Calculated properties

formula & case & functional & remark & transition level below conduction band (0/-2) [eV] & transition level above valence band (0/-2) [eV] \\
\hline
oxygen interstitial (O_i) in low-density amorphous InGaZnO4, density 5.53 g/cc & where the defect of charge 0 is a peroxide species, each O coordinated to Ga and In, the first at 1.94 and 2.19 Å, the second at 2.02 and 2.14 Å, respectively & DD-PBE0 & a learned potential made the glass; not checked against measurements, and a related check on crystals missed; one site in one model & 1.61 & 1.90 \\